Calculated properties

the gas-phase oxidative addition MoCl4 + GeH4 → MoH(GeH3)Cl4 was studied in CCSD(T)//ωB97X-D3(BJ) (remark: the same calculation in ωB97M-V missed its lab check on transition metals' reaction enthalpies), where its heat of reaction ΔH at 298 K equals 98.6 kJ/mol.

the gas-phase ligand exchange TiHF3 + BH3 → TiH2F2 + BH2F was studied in r2SCAN-D4//ωB97X-D3(BJ) (remark: not checked against measurements), where its heat of reaction ΔH at 298 K equals 78.5 kJ/mol.

Within ωB97M-V//ωB97X-D3(BJ), the gas-phase oxidative-addition pathway from RuCl4 + HCl to RuHCl5 (remark: this method missed its lab check on transition metals' reaction enthalpies; a ground state's spin is unsure; spin-contaminated; a species has a lower, rearranged form) is found to have a heat of reaction ΔH at 298 K of 212.1 kJ/mol, a ΔGr at 1 bar and 100 °C of 257.6 kJ/mol, a ΔGr at 1 bar and 200 °C of 269.4 kJ/mol, a ΔGr at 1 bar and 300 °C of 280.8 kJ/mol and a ΔGr at 1 bar and 400 °C of 292.1 kJ/mol.

gas-phase ligand exchange between WO(CH3)Cl3 and Al(CH3)3 to form WO(CH3)2Cl2 and Al(CH3)2Cl was studied in PBE0-D3(BJ)//ωB97X-D3(BJ) (remark: not checked against measurements), where its heat of reaction ΔH at 298 K equals -56.5 kJ/mol.

the gas-phase oxidative addition Ir(C2H4)(acac) + HI -> IrH(C2H4)(acac)I (acac = acetylacetonate) (acac: acetylacetonate) was studied in ωB97M-V//ωB97X-D3(BJ) (remark: this method missed its lab check on transition metals' reaction enthalpies), where its heat of reaction ΔH at 298 K equals -224.2 kJ/mol, its ΔGr at 1 bar and 100 °C equals -167.2 kJ/mol, its ΔGr at 1 bar and 200 °C equals -151.7 kJ/mol, its ΔGr at 1 bar and 300 °C equals -136.2 kJ/mol and its ΔGr at 1 bar and 400 °C equals -120.8 kJ/mol.

the gas-phase reaction of Al(CH3CH(CH3)O)(CH3)F with HF to form Al(CH3CH(CH3)O)F2 and CH4 was studied in ωB97M-V//ωB97X-D3(BJ), where its heat of reaction ΔH at 298 K equals -165.0 kJ/mol, its ΔGr at 1 bar and 100 °C equals -161.8 kJ/mol, its ΔGr at 1 bar and 200 °C equals -160.9 kJ/mol, its ΔGr at 1 bar and 300 °C equals -159.9 kJ/mol and its ΔGr at 1 bar and 400 °C equals -158.7 kJ/mol.

Within ωB97M-V//ωB97X-D3(BJ), the reaction of WO2ClI with HI to form WO2I2 and HCl in the gas phase (remark: this method missed its lab check on transition metals' reaction enthalpies) is found to have a heat of reaction ΔH at 298 K of 6.9 kJ/mol, a ΔGr at 1 bar and 100 °C of 10.3 kJ/mol, a ΔGr at 1 bar and 200 °C of 11.4 kJ/mol, a ΔGr at 1 bar and 300 °C of 12.4 kJ/mol and a ΔGr at 1 bar and 400 °C of 13.6 kJ/mol.